Within r2SCAN+U, NpSr3Na2O6 (C2/m) is found to have a calculated band gap of 2.48 eV.

Within hybrid DFT (HSE06), K2BaC2O6 (R-3m) is found to have a calculated band gap of 5.04 eV.

Within DFT (r2SCAN), Ga4Ta2Zr (I4/mmm) is found to have a calculated band gap of 0.00 eV.

Within DFT (r2SCAN), Al7Cr (Fm-3m) is found to have a calculated band gap of 0.00 eV.